Ca4GeSi [No. 166] by HSE06 + SOC → intrinsic carrier concentration ni at T = 600 K 3.2e+16 cm⁻³, intrinsic carrier concentration ni at T = 900 K 1.4e+18 cm⁻³
Pt2NiGe [Fmmm] by HSE06 + SOC → intrinsic carrier concentration ni at room temperature 5e+20 cm⁻³, intrinsic carrier concentration ni at T = 600 K 6.4e+20 cm⁻³, intrinsic carrier concentration ni at T = 900 K 8.4e+20 cm⁻³
CsSb2S4 [No. 2] by r2SCAN + SOC → intrinsic carrier concentration ni at T = 900 K 1.8e+16 cm⁻³
CoPSe [No. 14] by HSE06 + SOC → intrinsic carrier concentration ni at T = 600 K 1.1e+16 cm⁻³, intrinsic carrier concentration ni at T = 900 K 4.7e+17 cm⁻³
half-Heusler HfRhSb [No. 216] by r2SCAN + SOC (remark: The undoped crystal's own electrons and holes change the coefficient by 10 μV/K or more up to 10¹⁸ per cm³ at 900 K, and the second set's often at heavier doping and lower temperature too. Those values hang on the gap, and on giving electrons and holes the same relaxation time. HSE06 gives these bands a gap of 1.44 eV) → intrinsic carrier concentration ni at T = 600 K 1.9e+15 cm⁻³, intrinsic carrier concentration ni at T = 900 K 1.8e+17 cm⁻³
BaSiTe3 [P-1] by r2SCAN + SOC (remark: The undoped crystal's own electrons and holes change the coefficient by 10 μV/K or more up to 10¹⁸ per cm³ at 900 K, and the second set's often at heavier doping and lower temperature too. Those values hang on the gap, and on giving electrons and holes the same relaxation time. r2SCAN usually makes a gap too narrow. HSE06 gives these bands a gap of 1.43 eV) → intrinsic carrier concentration ni at T = 600 K 3.6e+15 cm⁻³, intrinsic carrier concentration ni at T = 900 K 2.7e+17 cm⁻³
InF [No. 129] by HSE06 + SOC → intrinsic carrier concentration ni at room temperature 5.1e+20 cm⁻³, intrinsic carrier concentration ni at T = 600 K 5.2e+20 cm⁻³, intrinsic carrier concentration ni at T = 900 K 5.4e+20 cm⁻³
covellite CuS [P63/mmc] by r2SCAN + SOC (remark: The undoped crystal's own electrons and holes change the coefficient by 10 μV/K or more up to 10²¹ per cm³ at 300 K, up to 10²¹ at 600 K and up to 10²¹ at 900 K, and the second set's often at heavier doping and lower temperature too. Those values hang on the overlap, and on giving electrons and holes the same relaxation time. r2SCAN can close a real gap. HSE06 gives these bands no gap) → intrinsic carrier concentration ni at room temperature 7e+21 cm⁻³, intrinsic carrier concentration ni at T = 600 K 7e+21 cm⁻³, intrinsic carrier concentration ni at T = 900 K 7e+21 cm⁻³
majindeite (Mg2Mo3O8) by HSE06 + SOC → intrinsic carrier concentration ni at T = 900 K 1.8e+16 cm⁻³
Sr2Bi2O7 [No. 74] by r2SCAN + SOC (remark: The undoped crystal's own electrons and holes change the coefficient by 10 μV/K or more up to 10¹⁸ per cm³ at 600 K and up to 10¹⁹ at 900 K, and the second set's often at heavier doping and lower temperature too. Those values, of which some even have their sign reversed, hang on the gap, and on giving electrons and holes the same relaxation time. r2SCAN usually makes a gap too narrow. HSE06 gives these bands a gap of 1.71 eV) → intrinsic carrier concentration ni at T = 600 K 3.7e+16 cm⁻³, intrinsic carrier concentration ni at T = 900 K 1e+18 cm⁻³
TaTe4 [P4/mcc] by r2SCAN + SOC (remark: The undoped crystal's own electrons and holes change the coefficient by 10 μV/K or more up to 10²¹ per cm³ at 300 K, up to 10²¹ at 600 K and up to 10²¹ at 900 K, and the second set's often at heavier doping and lower temperature too. Those values, of which some even have their sign reversed, hang on the overlap, and on giving electrons and holes the same relaxation time. r2SCAN can close a real gap. HSE06 gives these bands no gap) → intrinsic carrier concentration ni at room temperature 1.1e+21 cm⁻³, intrinsic carrier concentration ni at T = 600 K 1.2e+21 cm⁻³, intrinsic carrier concentration ni at T = 900 K 1.2e+21 cm⁻³
Sr3CrN3 [No. 176] by HSE06 + SOC → intrinsic carrier concentration ni at room temperature 1.8e+20 cm⁻³, intrinsic carrier concentration ni at T = 600 K 2.3e+20 cm⁻³, intrinsic carrier concentration ni at T = 900 K 3e+20 cm⁻³